Simulation summary

Calculations on the silicon-silicon pair (Si_Y–Si_Y) in cubic Y2O3 in Ia-3, cubic with hybrid DFT (HSE06) (remark: the host may rearrange around Si_Y–Si_Y(+4)) yield an E_bind for (Si_Y-Si_Y)^{4+} formed from Si_Y^{2+} + Si_Y^{2+} (isolated defects minus complex) of 0.23 eV.